First-principles data

Task: estimate the PET-OMAD-S (machine-learned potential) result for TaZrWMo (space group F$\bar{4}$3m, No. 216) (remark: without LO-TO splitting).
Answer: highest-frequency Γ mode without LO–TO splitting 215 cm^-1

Task: estimate the LDA result for VAu (space group P4/nmm) (at 8 GPa).
Answer: magnetic moment per atom 0.1 μB/atom

Q: What does LMBJ give for Mg2HgZnS4 (space group P3m1)?
A: The harmonic mean of the directional hole effective masses is 0.653 mₑ.

Task: estimate the LDA result for InAlSb$_{2}$ (space group Pmn2$_{1}$, No. 31).
Answer: V/N 31 A^3/atom

Q: What does r²SCAN give for In$_{5}$NP$_{4}$ (space group I$\bar{4}$, No. 82)?
A: The ΔH$_{f}$ is -0.3 eV/atom.

Task: estimate the r²SCAN+D4 result for Au$_{2}$GaBS$_{4}$ (space group I$\bar{4}$, No. 82).
Answer: m$_{e}$* 0.16 mₑ

Q: What does BEEF-vdW give for Mo$_{3}$Ir (space group Pm$\bar{3}$n, No. 223) (at 5 GPa)?
A: The electronic density of states near the Fermi level (within about 0.2 eV) is 1.163 states/eV per atom.

Task: estimate the HSE06 result for Nb$_{3}$Sc$_{2}$Zn (space group P4/mmm, No. 123).
Answer: wavenumber of the lowest-lying optical phonon at the Brillouin zone centre (negative if imaginary) 66.58 cm^-1